{"formula": "hexagonal AlC2GeNb4", "sg": "P-6m2", "case": "(11-20) surface, film thickness 7.9 Å", "xc": "DFT-r2SCAN", "mean distance to the nearest neighbour [Å]": 2.275, "distance between the film's outermost nuclei [Å]": 6.850, "shortest distance between two atoms [Å]": 2.065}
{"formula": "hexagonal CoRu7", "sg": "P-6m2", "case": "(11-20) surface, film thickness 6.7 Å", "xc": "DFT-PBEsol", "mean distance to the nearest neighbour [Å]": 2.523, "distance between the film's outermost nuclei [Å]": 5.178, "shortest distance between two atoms [Å]": 2.381}
{"formula": "monoclinic Ca2N2S", "sg": "C2/c", "case": "(010) surface, film thickness 7.7 Å", "xc": "DFT-r2SCAN", "mean distance to the nearest neighbour [Å]": 1.968, "distance between the film's outermost nuclei [Å]": 6.495, "shortest distance between two atoms [Å]": 1.183}
{"formula": "rhombohedral Co3CuRu", "sg": "R3m", "case": "(11-20) surface, film thickness 5.1 Å", "xc": "DFT-PBEsol", "mean distance to the nearest neighbour [Å]": 2.370, "distance between the film's outermost nuclei [Å]": 3.685, "shortest distance between two atoms [Å]": 2.313}
{"formula": "VRh", "sg": "Cmmm", "case": "(100) surface, 14.4 Å film", "xc": "DFT-r2SCAN", "mean distance to the nearest neighbour [Å]": 2.446, "distance between the film's outermost nuclei [Å]": 13.62, "shortest distance between two atoms [Å]": 2.230}
{"formula": "orthorhombic CoNi2Si5V", "sg": "Imm2", "case": "(010) surface, film thickness 7.6 Å", "xc": "DFT-r2SCAN", "mean distance to the nearest neighbour [Å]": 2.292, "distance between the film's outermost nuclei [Å]": 5.965, "shortest distance between two atoms [Å]": 2.211}
{"formula": "Sc2TiRu3Si3", "sg": "Amm2", "case": "(010) surface, 5.8 Å film", "xc": "DFT-r2SCAN", "mean distance to the nearest neighbour [Å]": 2.499, "distance between the film's outermost nuclei [Å]": 4.567, "shortest distance between two atoms [Å]": 2.354}
{"formula": "Mg2GeSiN4", "sg": "Pmn21", "case": "(110) surface, 8.4 Å film", "xc": "DFT-HSE06", "mean distance to the nearest neighbour [Å]": 1.817, "distance between the film's outermost nuclei [Å]": 7.358, "shortest distance between two atoms [Å]": 1.664}
{"formula": "tetragonal Ag2HgSe4Si", "sg": "I-42m", "case": "(100) surface, film thickness 5.8 Å", "xc": "DFT-HSE06", "mean distance to the nearest neighbour [Å]": 2.359, "distance between the film's outermost nuclei [Å]": 5.716, "shortest distance between two atoms [Å]": 2.197}
{"formula": "monoclinic Co2NbTe3", "sg": "P2_1/m", "case": "2D sheet, layer count 1", "xc": "rVV10", "mean distance to the nearest neighbour [Å]": 2.585, "height between the outermost atoms [Å]": 3.958, "lattice constant a [Å]": 3.746, "lattice constant b [Å]": 10.72}
{"formula": "trigonal Br6CsSbSn", "sg": "P312", "case": "(11-20) surface, film thickness 3.7 Å", "xc": "DFT-PBEsol", "mean distance to the nearest neighbour [Å]": 2.761, "distance between the film's outermost nuclei [Å]": 3.848, "shortest distance between two atoms [Å]": 2.639}
{"formula": "InNbO3", "sg": "R-3", "case": "sheet, 4 layers", "xc": "r2SCAN+rVV10", "mean distance to the nearest neighbour [Å]": 2.015, "height between the outermost atoms [Å]": 25.97, "mean spacing of the layers [Å]": 6.978}
{"formula": "orthorhombic CaSe4Y2", "sg": "Imma", "case": "(110) surface, film thickness 5.8 Å", "xc": "DFT-HSE06", "mean distance to the nearest neighbour [Å]": 2.788, "distance between the film's outermost nuclei [Å]": 4.200, "shortest distance between two atoms [Å]": 2.754}
{"formula": "ThCr2Si2-type As2BaRu2", "case": "(101) surface, film thickness 7.8 Å", "xc": "DFT-r2SCAN", "mean distance to the nearest neighbour [Å]": 2.602, "distance between the film's outermost nuclei [Å]": 6.687, "shortest distance between two atoms [Å]": 2.376}
{"formula": "tetragonal Ca4O5Zn", "sg": "I4", "case": "(100) surface, film thickness 11.0 Å", "xc": "DFT-HSE06", "mean distance to the nearest neighbour [Å]": 2.187, "distance between the film's outermost nuclei [Å]": 10.44, "shortest distance between two atoms [Å]": 1.976}
{"formula": "BaCuGa2", "sg": "Cmcm", "case": "(001) surface, 10.6 Å film", "xc": "DFT-PBEsol", "mean distance to the nearest neighbour [Å]": 2.669, "distance between the film's outermost nuclei [Å]": 9.372, "shortest distance between two atoms [Å]": 2.391}
{"formula": "tetragonal Au2Cu2SbSn", "sg": "I4mm", "case": "(100) surface, film thickness 8.3 Å", "xc": "DFT-r2SCAN", "mean distance to the nearest neighbour [Å]": 2.633, "distance between the film's outermost nuclei [Å]": 6.517, "shortest distance between two atoms [Å]": 2.591}
{"formula": "cubic Co2MgNb", "sg": "Fm-3m", "case": "(110) surface, film thickness 6.3 Å", "xc": "DFT-r2SCAN", "mean distance to the nearest neighbour [Å]": 2.538, "distance between the film's outermost nuclei [Å]": 4.785, "shortest distance between two atoms [Å]": 2.492}
{"formula": "Mo4W5", "case": "thin film exposing the (100) face, t ≈ 9 Å, outermost W atoms replaced with Ta", "xc": "DFT-PBEsol", "mean distance to the nearest neighbour [Å]": 2.650, "height between the outermost atoms [Å]": 7.999, "distance from a replaced site to the nearest atom of the rest of the film [Å]": 2.622}
{"formula": "hexagonal Au5Y3", "sg": "P-62m", "case": "(10-10) surface, film thickness 6.3 Å", "xc": "DFT-r2SCAN", "mean distance to the nearest neighbour [Å]": 2.880, "distance between the film's outermost nuclei [Å]": 4.565, "shortest distance between two atoms [Å]": 2.826}
{"formula": "monoclinic AgSrTe3V", "sg": "P2_1/m", "case": "(010) surface, film thickness 6.3 Å", "xc": "DFT-PBEsol", "mean distance to the nearest neighbour [Å]": 2.695, "distance between the film's outermost nuclei [Å]": 5.297, "shortest distance between two atoms [Å]": 2.329}
{"formula": "InSnBi", "sg": "F-43m", "case": "(110) surface, 7.8 Å film", "xc": "DFT-r2SCAN", "mean distance to the nearest neighbour [Å]": 3.097, "distance between the film's outermost nuclei [Å]": 5.462, "shortest distance between two atoms [Å]": 3.022}
{"formula": "tetragonal Al3AuY4", "sg": "P4/mmm", "case": "(110) surface, film thickness 7.6 Å", "xc": "DFT-r2SCAN", "mean distance to the nearest neighbour [Å]": 3.066, "distance between the film's outermost nuclei [Å]": 5.311, "shortest distance between two atoms [Å]": 2.911}
{"formula": "Co3AgCu2", "sg": "P3m1", "case": "(11-20) surface, 7.7 Å film", "xc": "DFT-r2SCAN", "mean distance to the nearest neighbour [Å]": 2.414, "shortest distance between two atoms [Å]": 2.296}
{"formula": "tetragonal Ga2YZn2", "sg": "P4/nmm", "case": "(100) surface, film thickness 4.1 Å", "xc": "DFT-r2SCAN", "mean distance to the nearest neighbour [Å]": 2.605, "distance between the film's outermost nuclei [Å]": 2.537, "shortest distance between two atoms [Å]": 2.490}
{"formula": "monoclinic Ag3Au2Mg2", "sg": "C2/m", "case": "(100) surface, film thickness 8.8 Å", "xc": "DFT-r2SCAN", "mean distance to the nearest neighbour [Å]": 2.762, "distance between the film's outermost nuclei [Å]": 7.794, "shortest distance between two atoms [Å]": 2.703}
{"formula": "monoclinic BCs3P2", "sg": "C2/c", "case": "(110) surface, film thickness 6.6 Å", "xc": "DFT-r2SCAN", "mean distance to the nearest neighbour [Å]": 2.599, "distance between the film's outermost nuclei [Å]": 4.742, "shortest distance between two atoms [Å]": 1.763}
{"formula": "hexagonal AgAl3Ta2", "sg": "P6_3/mmc", "case": "(10-10) surface, film thickness 13.4 Å", "xc": "DFT-r2SCAN", "mean distance to the nearest neighbour [Å]": 2.619, "distance between the film's outermost nuclei [Å]": 12.57, "shortest distance between two atoms [Å]": 2.375}
{"formula": "tetragonal CuGe2PtSr", "sg": "I-4m2", "case": "(100) surface, film thickness 6.4 Å", "xc": "DFT-r2SCAN", "mean distance to the nearest neighbour [Å]": 2.586, "distance between the film's outermost nuclei [Å]": 4.736, "shortest distance between two atoms [Å]": 2.382}
{"formula": "orthorhombic AgAlS2", "sg": "Pna2_1", "case": "(100) surface, film thickness 13.2 Å", "xc": "DFT-HSE06", "mean distance to the nearest neighbour [Å]": 2.289, "distance between the film's outermost nuclei [Å]": 11.76, "shortest distance between two atoms [Å]": 2.167}
{"formula": "trigonal Cu2Mg3Rh", "sg": "P-3m1", "case": "(10-10) surface, film thickness 11.4 Å", "xc": "DFT-r2SCAN", "mean distance to the nearest neighbour [Å]": 2.598, "distance between the film's outermost nuclei [Å]": 10.08, "shortest distance between two atoms [Å]": 2.461}
{"formula": "NiGaF6", "sg": "R-3", "case": "(10-10) surface, 5.6 Å film", "xc": "DFT-r2SCAN", "mean distance to the nearest neighbour [Å]": 1.775, "distance between the film's outermost nuclei [Å]": 6.390, "shortest distance between two atoms [Å]": 1.704}